KB6 (Pm-3m) was studied in r²SCAN+D3, where its E$_{form}$ equals -0.1 eV per atom.
cubic caesium lead chloride (on the r2SCAN+rVV10 structure) was studied in evGW0, where its computed E$_{g}$ (direct) equals 3.98 eV.